compound, symmetry, system, theory, remark, result
S-on-Al substitutional defect at a CsCl-type RuAl Σ5 (210)[001] symmetric tilt CSL boundary, -, 0.84 solute atoms per nm², LAK + Landauer transport, the same calculation in r2SCAN missed its lab check on pure metals' clean boundaries; may not be converged, ΔRA relative to the clean boundary 0.27 fΩ m²; AR 2.22 fΩ m²; electron reflection coefficient R (mean) 74.6 %; areal Landauer conductance 0.3368 ×10¹⁵ S/m²
Ge–Si bond oxidation in Ge(GeH3)2(OH)-SiH3 (SiGe model cluster) by aqueous HO2⁻, -, "3 further explicit waters, etchant at 1 mol/L, multistep oxidation", LC-ωPBE-D3(BJ)/SMD//B3LYP-D4, this method missed its lab check; a lower path may exist; ωB97M-V's barriers for Ge and SiGe are far above those from measured etch rates, "free energy of activation ΔG_act (25 °C, max. rise from reactants or any prior minimum) 54.1 kJ mol⁻¹; log10 of the Eyring rate constant per bond (s⁻¹) at 25 °C and 1 M etchant 3.3"
substrate-free 1L 2H-WS2 with one Zr adatom, -, -, HSE06, -, stable charge state at midgap Fermi level 1 e; highest accessible stable charge state q 2 e; minimum stable defect charge q_min 0.00 e
one V atom on free-standing monolayer h-BN with a six-atom hole (one ring), -, "where it lands, in a periodic sheet of 66 atoms", HSE06+rVV10 on r²SCAN+rVV10 geometries, -, "top filled electronic level, measured from the vacuum level on the side where the atom sits -5.69 eV; LUMO energy relative to the vacuum level on the atom's side -3.51 eV"
Si2N2O, Cmc21, "P on Si's site next to interstitial H, charge +1, spin 1/2, about C1 symmetry, nucleus: O with 1 P at 1.55 Å and 1 Si at 1.68 Å, 2.4 Å from the atom with the most spin", r²SCAN on HSE06 geometries, this charge is never the stable one, nuclear quadrupole coupling constant of ¹⁷O -7.51 MHz; Voronoi atomic spin population ρ 0.025 electrons
gas-phase dissociative electron attachment e⁻ + BCl2(NEtMe) → BCl(NEtMe) + Cl⁻, -, -, ωB97M-V//ωB97X-D3(BJ), not checked against measurements, "Eth (thermochemical, 0 K) 1.67 eV"
polar orthorhombic (Pca21) HfO2 with Mg on 3.12% of the cation sites and compensating vacancies on 1.56% of the O sites, -, "(111) film at +2% biaxial strain, one quasi-random Hf31MgO63 cell, single domain, axis 1 the long one and 3 along the polarization as counted from fluorite", LDA, not checked against measurements, elastic tensor component C11 338 GPa; elastic tensor component C22 388 GPa; elastic tensor component C33 390 GPa; elastic tensor component C23 124 GPa; elastic tensor component C13 101 GPa; elastic tensor component C12 127 GPa
tetragonal MgLu2Ge2, "P4/mbm, tetragonal", r2SCAN structure, HSE06 + Boltzmann transport with a constant mean free path, the same calculation in r2SCAN missed its lab check, apparent carrier concentration from the magnitude of the mean Hall coefficient at 295 K 1.77 ×10²² cm⁻³; Hall mobility per nanometre of carrier mean free path (T = 295 K) 1.07 cm² V⁻¹ s⁻¹
reaction VCl3(SH)(g) → VCl3(g) + SH(g), -, -, B2GP-PLYP-D3(BJ)//ωB97X-D3(BJ), not checked against measurements, BDE at 0 K 2.63 eV
cubic Rh, "Fm-3m, cubic", "substitutional Ti on the Rh site at the 1/2⟨110⟩ edge dislocation, Burgers vector 1/2⟨110⟩, line along ⟨112⟩, glide plane (111), one defect per 9.3 Å of line", PBEsol, -, shortest interatomic distance to Ti at the core 2.59 angstrom; Löwdin charge on Ti at the dislocation core 0.42 e; separation between the most favourable binding site and the centre of the dislocation core 3.7 angstrom; excess Voronoi volume of its most stable site in the clean dislocation core 4.6 %
the second transition state in the aqueous cleavage of the Ge-O bond of GeCl2(OH)-OGeH3 (a cluster model of GeO2) by HF with H3O⁺, -, "3 further explicit waters, etchant at 1 mol/L, its parts already together, associative path; at this point: H transfer", B3LYP-D4/C-PCM, -, Ge-O bond distance (bond to the leaving group) 1.819 angstrom; imaginary frequency magnitude 547 cm-1
reaction in water with reactants Si(OH)(CH3)3 and H3PO4 and products Si(CH3)3(OP(O)(OH)2) and H2O, -, "undissociated molecules at 1 mol/L in pure water, no explicit solvent", LC-ωPBE-D3(BJ)/SMD//B3LYP-D4, checked against only a few measurements, Gibbs free energy of reaction at 25 °C -13.7 kJ mol⁻¹
H interstitial at the coincidence-site-lattice interface between NiAl(110) and O-terminated α-SiO2(0001) (quartz), -, "one solute atom per 1.74 nm², matched at 15:8 surface cells, rotated by 30°, SiO2 strained by 2.9% and 0.8%", PBEsol, "the same calculation in r2SCAN missed its lab check; an idealized interface, with no sites tried inside the SiO2; the partner has distorted; the conductor would break within itself first; the fracture surfaces are metastable; the bare oxygen-rich face may have a lower form", "Rice-Wang change in work of separation per solute atom, solute on the NiAl fracture surface (negative if embrittling) 0.00 eV"
"aqueous reaction Si(NH2)2F-NHSiH3 + HF + H3PO4 (Si–N cleavage, silicon nitride cluster model)", -, "3 further explicit waters, etchant at 1 mol/L, its parts already together, associative path", PBE0-D3(BJ)/SMD//B3LYP-D4, this method missed its lab check, "G(TS4) − G(separated reactants) at 25 °C (TS4 involving 2 H transfers) -66.2 kJ mol⁻¹; Gibbs free energy of the fourth intermediate (adduct) relative to the separated reactants at 25 °C -114.3 kJ mol⁻¹; ΔG(TS5, Si-N breaking) at 25 °C relative to separated reactants -74.6 kJ mol⁻¹; product-complex free energy at 25 °C, referenced to the free reactants -102.5 kJ mol⁻¹"
bare (110) face of tungsten, -, "MoCl5 adsorbed on a full inhibitor layer of butylamine (bound by BuNH2 → C4H10N* + ½ H2; 6.1 per nm²), less one molecule per cell,, 1.48 nm² cell", rev-vdW-DF2//r²SCAN+rVV10, "not checked against measurements; it binds more strongly between the inhibitors; the adsorbed precursor is ionized, so this holds only at about one per cell", "molecular adsorption energy, E(surface + molecule) − E(surface) − E(molecule) -1.47 eV"
adsorbate-free Mo (110) facet, -, "C atom (bonded to H and 2 C, and to 3 Mo of the surface) of intact adsorbed Pt(MeCp)Me3, coverage 0.89 per nm²", r²SCAN ΔSCF on r²SCAN+rVV10 geometries, "its lab check passed, but had no case like this; partly dissociated, with a bond stretched by over 18%", BE(C 1s) relative to the Fermi edge with single-line experimental calibration 284.38 eV
Σ83 (119)[1-10] symmetric tilt grain boundary in rock-salt ZrN, -, -, LAK + Landauer transport, the same calculation in r2SCAN missed its lab check on pure metals' clean boundaries, AR 1.69 fΩ m²; electron reflection coefficient R (mean) 64.3 %; areal Landauer conductance 0.3812 ×10¹⁵ S/m²
"aqueous TaO(OH)2-OTaO(OH)2 + H2SO4 reaction (Ta–O cleavage, Ta2O5 cluster model)", -, "3 further explicit waters, etchant at 1 mol/L, its parts already together, a path on which the metal first binds the new group", PBE0-D3(BJ)/SMD//B3LYP-D4, "this method missed its lab check; the change with temperature is unreliable; the metal has fewer neighbors than in many solids, so may react far more easily than its film; the metal may hold too few waters; ωB97M-V's barriers on metals are below measured ones; forms with a further bridge, which can be much lower, were left out", common logarithm of the transition-state theory (TST) rate per bond per second with 1 molar pre-associated etchant at 80 °C 4.8; common logarithm of the transition-state theory (TST) rate per bond per second with 1 molar pre-associated etchant at 160 °C 6.3
F on O's site in amorphous Ga-Zn oxide (Ga:Zn = 5:1), -, "at an O site originally bonded to Ga at 1.90 Å, Ga at 1.92 Å, Zn at 2.01 Å, Zn at 2.12 Å, Fermi level at the conduction band minimum, against ½F2 and ½O2", DD-PBE0, a learned potential made the glass; not checked against measurements; one site in one model, "defect formation energy, q = +1 0.68 eV; defect formation energy, q = -1 -0.10 eV"
clean TiN(100) surface, -, "reaction Hhfac → hfac* + H* (by O-H scission, with the H going to the surface's N; Hhfac = hexafluoroacetylacetone (enol)), 1.16 nm² cell, gas at 10 Pa", transition-state theory on rev-vdW-DF2//r²SCAN+rVV10, this method missed its lab check on sticking probabilities, "activation energy for reaction out of the adsorbed state from the Arrhenius equation at 250 °C 0.61 eV; log k (base 10, k in s⁻¹) for the surface reaction from the adsorbed state at 250 °C 6.0; log10 of the reverse rate constant in s⁻¹ at 250 °C 11.0; log₁₀ of the forward reaction rate per surface site (s⁻¹) at 250 °C, back reaction ignored 4.2"
Y-substituted polar orthorhombic Hf0.5Zr0.5O2 with Y on 6.25% of cation sites and 1.56% of the O sites vacant to compensate it, -, "(111) film at 0% biaxial strain, one quasi-random Hf15Zr15Y2O63 cell, uniform polarization reversal with oxygen crossing the cation planes, through Pbcm", HSE06 on r²SCAN+rVV10 geometries, not checked against measurements, "transition-state energy for polarization switching, relative to the initial polar state 176.4 meV per formula unit"
Si(111) with a monolayer of H (one on each outermost Si atom), -, "etch step (*Si)3Si(NH2) + H2O(g) → (*Si)2Si(NH2)(OH) + *SiH (H2O breaking the Si-Si back bond), 1.15 nm² cell", r²SCAN+rVV10, this method missed its lab check on barriers, E(TS) − E(adsorbed reactants) 1.91 eV; ΔE‡ measured from the separated reactants 1.63 eV; reverse barrier height 1.65 eV
Ta on Zr's site beside an adatom of H in free-standing monolayer 1T-ZrS2, -, -, HSE06, such values missed their lab check, E(2+/+) - E_VBM 1.22 eV; E_CBM - E(2+/+) 0.83 eV; charge-state transition energy E(+2/+1) on the absolute vacuum scale -5.89 eV; E(+/0) - E_VBM 1.46 eV; E_CBM - E(+/0) 0.59 eV; charge-state transition energy E(+1/0) on the absolute vacuum scale -5.64 eV
gas-phase dissociative ionization e⁻ + Ta(NtBu)(NEtMe)3 → Ta(NEtMe)3⁺ + NtBu + 2 e⁻, -, -, B2GP-PLYP-D3(BJ)//ωB97X-D3(BJ), not checked against measurements, "Eth (thermochemical, 0 K) 11.20 eV"